Computed values

1. Si(111), with one H on each top Si atom, after replacing 5.2 H per nm² by I, removal of one surface atom as SiI4(g), 1.15 nm² cell: HSE06//r²SCAN+rVV10 (remark: not checked against measurements; an upper bound) removal energy (at the easiest site found, with any ligands taken from the surface) 6.34 eV